gas-phase silylation reaction TiBr4 + SiHCl3 → Ti(SiCl3)Br3 + HBr by transition-state theory with Eckart tunneling on PBE0-D3(BJ)//ωB97X-D3(BJ) (remark: not checked against measurements) -> decadic logarithm of the reaction rate constant in cm³ per molecule per second at 100 °C in the high-pressure limit -39.4, decadic logarithm of the reaction rate constant in cm³ per molecule per second at 200 °C in the high-pressure limit -34.0, decadic logarithm of the reaction rate constant in cm³ per molecule per second at 300 °C in the high-pressure limit -30.4, decadic logarithm of the reaction rate constant in cm³ per molecule per second at 400 °C in the high-pressure limit -27.9
the gas-phase protolysis Pt(CH3)3Cp + HCl → Pt(CH3)2CpCl + CH4 by transition-state theory with Eckart tunneling on r2SCAN-D4//ωB97X-D3(BJ) (remark: the same calculation in ωB97M-V missed its lab check on rates) -> decadic logarithm of the reaction rate constant in cm³ per molecule per second at 100 °C in the high-pressure limit -30.1, decadic logarithm of the reaction rate constant in cm³ per molecule per second at 200 °C in the high-pressure limit -26.7, decadic logarithm of the reaction rate constant in cm³ per molecule per second at 300 °C in the high-pressure limit -24.5, decadic logarithm of the reaction rate constant in cm³ per molecule per second at 400 °C in the high-pressure limit -22.9
gas-phase reaction Si(CH3)3(NHSi(CH3)3) + cyclo[OSiH2OSiH2OSiH2OSiH2] → Si(CH3)3(NHSiH2OSiH2OSiH2OSiH2OSi(CH3)3), second reactant: a molecular model of a siloxane ring of four Si; surface modeled: silica by transition-state theory with Eckart tunneling on PW6B95-D3(BJ)//ωB97X-D3(BJ) (remark: not checked against measurements) -> decadic logarithm of the reaction rate constant in cm³ per molecule per second at 100 °C in the high-pressure limit -33.1, decadic logarithm of the reaction rate constant in cm³ per molecule per second at 200 °C in the high-pressure limit -29.9, decadic logarithm of the reaction rate constant in cm³ per molecule per second at 300 °C in the high-pressure limit -27.7, decadic logarithm of the reaction rate constant in cm³ per molecule per second at 400 °C in the high-pressure limit -26.2
the gas-phase addition MoO2I2 + NH3 → Mo(NH2O)(OH)I2 by transition-state theory with Eckart tunneling on PBE0-D3(BJ)//ωB97X-D3(BJ) (remark: not checked against measurements; part of the path wasn't followed, so the barrier may be higher; needs a change of spin, so may be far slower; may be far slower at low pressure) -> log10 of the HPL rate coefficient (cm³ molecule⁻¹ s⁻¹) on the triplet PES at 100 °C -51.1, log10 of the HPL rate coefficient (cm³ molecule⁻¹ s⁻¹) on the triplet PES at 200 °C -43.2, log10 of the HPL rate coefficient (cm³ molecule⁻¹ s⁻¹) on the triplet PES at 300 °C -38.0, log10 of the HPL rate coefficient (cm³ molecule⁻¹ s⁻¹) on the triplet PES at 400 °C -34.3
gas-phase oxidative addition of H2O to Co(CO)3 to form CoH(OH)(CO)3 by transition-state theory with Eckart tunneling on ωB97M-V//ωB97X-D3(BJ) (remark: this method missed its lab check on rates; may be far slower at low pressure) -> decadic logarithm of the reaction rate constant in cm³ per molecule per second at 100 °C in the high-pressure limit -26.4, decadic logarithm of the reaction rate constant in cm³ per molecule per second at 200 °C in the high-pressure limit -23.5, decadic logarithm of the reaction rate constant in cm³ per molecule per second at 300 °C in the high-pressure limit -21.5, decadic logarithm of the reaction rate constant in cm³ per molecule per second at 400 °C in the high-pressure limit -20.1
the gas-phase ligand exchange MoCl4 + Zn(C2H5)2 → Mo(C2H5)Cl3 + Zn(C2H5)Cl by transition-state theory with Eckart tunneling on PW6B95-D3(BJ)//ωB97X-D3(BJ) (remark: not checked against measurements; a lower saddle may exist; overstated, as the saddle lies below the reactants) -> decadic logarithm of the reaction rate constant in cm³ per molecule per second at 100 °C in the high-pressure limit -13.9, decadic logarithm of the reaction rate constant in cm³ per molecule per second at 200 °C in the high-pressure limit -14.2, decadic logarithm of the reaction rate constant in cm³ per molecule per second at 300 °C in the high-pressure limit -14.4, decadic logarithm of the reaction rate constant in cm³ per molecule per second at 400 °C in the high-pressure limit -14.5
gas-phase ligand exchange Rh(acac)(cod) + AlH3 → RhH(cod) + AlH2(acac), acac: acetylacetonate, cod: 1,5-cyclooctadiene by transition-state theory with Eckart tunneling on ωB97M-V//ωB97X-D3(BJ) (remark: not checked against measurements; in ωB97M-V at 300 °C it's limited by collisions, so only an upper bound; a lower saddle may exist; overstated, as the saddle lies below the reactants; the pair may be trapped as a complex) -> decadic logarithm of the reaction rate constant in cm³ per molecule per second at 100 °C in the high-pressure limit -9.4, decadic logarithm of the reaction rate constant in cm³ per molecule per second at 200 °C in the high-pressure limit -9.3, decadic logarithm of the reaction rate constant in cm³ per molecule per second at 300 °C in the high-pressure limit -9.3, decadic logarithm of the reaction rate constant in cm³ per molecule per second at 400 °C in the high-pressure limit -9.2
the gas-phase reaction MoH2Cp2 + Si(OH)2(OSiH3)2 → MoH(OSi(OH)(OSiH3)2)Cp2 + H2, second reactant: a molecular model of a geminal silanol; surface modeled: silica by transition-state theory with Eckart tunneling on PBE0-D3(BJ)//ωB97X-D3(BJ) (remark: not checked against measurements) -> decadic logarithm of the reaction rate constant in cm³ per molecule per second at 100 °C in the high-pressure limit -38.0, decadic logarithm of the reaction rate constant in cm³ per molecule per second at 200 °C in the high-pressure limit -33.4, decadic logarithm of the reaction rate constant in cm³ per molecule per second at 300 °C in the high-pressure limit -30.4, decadic logarithm of the reaction rate constant in cm³ per molecule per second at 400 °C in the high-pressure limit -28.2
gas-phase reaction Si(CH3)3(N(CH3)2) + SiH(OSiH3)3 → Si(CH3)3(Si(OSiH3)3) + HN(CH3)2, second reactant: a molecular model of a hydride; surface modeled: silica by transition-state theory with Eckart tunneling on r2SCAN-D4//ωB97X-D3(BJ) (remark: not checked against measurements) -> decadic logarithm of the reaction rate constant in cm³ per molecule per second at 100 °C in the high-pressure limit -42.4, decadic logarithm of the reaction rate constant in cm³ per molecule per second at 200 °C in the high-pressure limit -36.9, decadic logarithm of the reaction rate constant in cm³ per molecule per second at 300 °C in the high-pressure limit -33.3, decadic logarithm of the reaction rate constant in cm³ per molecule per second at 400 °C in the high-pressure limit -30.7
gas-phase proton-transfer reaction NbBr5 + HI → NbBr4I + HBr by transition-state theory with Eckart tunneling on r2SCAN-D4//ωB97X-D3(BJ) (remark: the same calculation in ωB97M-V missed its lab check on rates) -> decadic logarithm of the reaction rate constant in cm³ per molecule per second at 100 °C in the high-pressure limit -15.9, decadic logarithm of the reaction rate constant in cm³ per molecule per second at 200 °C in the high-pressure limit -15.4, decadic logarithm of the reaction rate constant in cm³ per molecule per second at 300 °C in the high-pressure limit -15.0, decadic logarithm of the reaction rate constant in cm³ per molecule per second at 400 °C in the high-pressure limit -14.7
gas-phase ligand exchange Ir(MeCp)(cod) + AlH3 → IrH(cod) + AlH2(MeCp), cod: 1,5-cyclooctadiene by transition-state theory with Eckart tunneling on PW6B95-D3(BJ)//ωB97X-D3(BJ) (remark: not checked against measurements; in ωB97M-V at 300 °C it's limited by the products' separation, so only an upper bound; one step's saddle wasn't found in DFT) -> decadic logarithm of the reaction rate constant in cm³ per molecule per second at 100 °C in the high-pressure limit -25.4, decadic logarithm of the reaction rate constant in cm³ per molecule per second at 200 °C in the high-pressure limit -21.3, decadic logarithm of the reaction rate constant in cm³ per molecule per second at 300 °C in the high-pressure limit -18.7, decadic logarithm of the reaction rate constant in cm³ per molecule per second at 400 °C in the high-pressure limit -16.8
gas-phase ligand-exchange reaction Ti(CH3)Cl3 + SiH2Cl2 → TiCl4 + SiH2ClCH3 by transition-state theory with Eckart tunneling on PW6B95-D3(BJ)//ωB97X-D3(BJ) (remark: not checked against measurements) -> decadic logarithm of the reaction rate constant in cm³ per molecule per second at 100 °C in the high-pressure limit -29.6, decadic logarithm of the reaction rate constant in cm³ per molecule per second at 200 °C in the high-pressure limit -26.7, decadic logarithm of the reaction rate constant in cm³ per molecule per second at 300 °C in the high-pressure limit -24.9, decadic logarithm of the reaction rate constant in cm³ per molecule per second at 400 °C in the high-pressure limit -23.5
vapor-phase exchange reaction of RuCl4 with SiH3N(CH3)2 yielding Ru(N(CH3)2)Cl3 and SiH3Cl by transition-state theory with Eckart tunneling on CCSD(T)//ωB97X-D3(BJ) (ωB97X-V for some structures) (remark: not checked against measurements; a ground state's spin is unsure; overstated, as the saddle lies below the reactants; its basis overbinds saddles with such heavy atoms, so the barrier is probably too low) -> decadic logarithm of the reaction rate constant in cm³ per molecule per second at 100 °C in the high-pressure limit -10.4, decadic logarithm of the reaction rate constant in cm³ per molecule per second at 200 °C in the high-pressure limit -11.5, decadic logarithm of the reaction rate constant in cm³ per molecule per second at 300 °C in the high-pressure limit -12.2, decadic logarithm of the reaction rate constant in cm³ per molecule per second at 400 °C in the high-pressure limit -12.6
gas-phase reaction Si(CH3)3(NHSi(CH3)3) + Si(OH)2(OSiH3)2 → Si(CH3)3(OSi(OH)(OSiH3)2) + Si(CH3)3(NH2), second reactant: a molecular model of a geminal silanol; surface modeled: silica by transition-state theory with Eckart tunneling on PW6B95-D3(BJ)//ωB97X-D3(BJ) (remark: not checked against measurements) -> decadic logarithm of the reaction rate constant in cm³ per molecule per second at 100 °C in the high-pressure limit -26.0, decadic logarithm of the reaction rate constant in cm³ per molecule per second at 200 °C in the high-pressure limit -24.4, decadic logarithm of the reaction rate constant in cm³ per molecule per second at 300 °C in the high-pressure limit -23.3, decadic logarithm of the reaction rate constant in cm³ per molecule per second at 400 °C in the high-pressure limit -22.6
the gas-phase insertion MoH2Cp2 + SiH2 → MoH(SiH3)Cp2 by transition-state theory with Eckart tunneling on PBE0-D3(BJ)//ωB97X-D3(BJ) (remark: the same calculation in ωB97M-V missed its lab check on rates; in ωB97M-V at 300 °C it's limited by collisions, so only an upper bound; overstated, as the saddle lies below the reactants; may be far slower at low pressure) -> decadic logarithm of the reaction rate constant in cm³ per molecule per second at 100 °C in the high-pressure limit -9.4, decadic logarithm of the reaction rate constant in cm³ per molecule per second at 200 °C in the high-pressure limit -9.3, decadic logarithm of the reaction rate constant in cm³ per molecule per second at 300 °C in the high-pressure limit -9.3, decadic logarithm of the reaction rate constant in cm³ per molecule per second at 400 °C in the high-pressure limit -9.2
gas-phase ligand exchange Rh(cod)Cp + AlH3 → RhH(cod) + AlH2Cp, cod: 1,5-cyclooctadiene by transition-state theory with Eckart tunneling on PW6B95-D3(BJ)//ωB97X-D3(BJ) (remark: not checked against measurements; in ωB97M-V at 300 °C it's limited by the products' separation, so only an upper bound; one step's saddle wasn't found in DFT) -> decadic logarithm of the reaction rate constant in cm³ per molecule per second at 100 °C in the high-pressure limit -23.0, decadic logarithm of the reaction rate constant in cm³ per molecule per second at 200 °C in the high-pressure limit -19.6, decadic logarithm of the reaction rate constant in cm³ per molecule per second at 300 °C in the high-pressure limit -17.4, decadic logarithm of the reaction rate constant in cm³ per molecule per second at 400 °C in the high-pressure limit -15.8